cobalt(II) iodide, sheet by HSE => net magnetic moment 1.0 μB/atom
monoclinic Al1 B1 N1 P1 (C2/m), 10 GPa by vdW-DF2 => hole mass (harmonic mean over directions) 0.738 m_e
tetragonal Al9 Ni1 Ru2 Ti4 (P4mm), uniaxial strain ∥ [001]: +2% by r²SCAN => lattice constant a 3.876 Å, lattice constant c 15.80 Å, density 4.862 g/cm³, mean distance to the nearest neighbour 2.693 Å, shortest distance from Ni to its first shell of neighbours 2.643 Å, longest distance from Ni to its first shell of neighbours 2.741 Å
Ce2Zn17 (R-3m) by LDA => density of states within about 0.4 eV of the Fermi level 1.082 states/eV per atom, spin polarisation near the Fermi level 43.61 %, largest spin moment on one atom 0.561 μB
rhombohedral Al1 Ga1 In2 P4 (R3m) by r²SCAN => density 4.067 g/cm³, mean distance to the nearest neighbour 2.425 Å, lattice constant a 4.014 Å, lattice constant c 39.52 Å, mean distance from the P site to its 4 nearest neighbours 2.464 Å
cubic germanium telluride (Pm-3m) by LDA => density of states within about 0.2 eV of the Fermi level 0.632 states/eV per atom, mean Fermi velocity 9.513 10⁵ m/s
orthorhombic Cr1 Ta11 (Cmmm), +1.6% biaxial strain parallel to (001) by r²SCAN => lattice constant a 4.708 Å, lattice constant b 14.10 Å, lattice constant c 6.436 Å, density 15.88 g/cm³, mean distance to the nearest neighbour 2.799 Å, shortest distance from Cr to its first shell of neighbours 2.751 Å
rhombohedral Ga8 Pt6 Si1 (R-3) by r²SCAN => volume 16 Å³/atom